Computed values

formula & system & method & remark & QCC C_Q for In-115 [MHz] \\
\hline
amorphous InGaZnO₄ (a-InGaZnO₄) & In atom (bonded to 6 O; 2.44 Å from the defect) at interstitial H (charge +1; as a hydroxyl; nearest metals In at 2.4 Å, Zn at 2.5 Å, Zn at 2.6 Å, In at 2.6 Å and Ga at 2.7 Å) & LAK on r²SCAN geometries & such values missed their lab check, which had only other elements; a learned potential made the glass & -180 \\